Computed values

r2SCAN gives Cs6WAs4 (P-43m, No. 215) a V/N of 52.8 Å3/atom.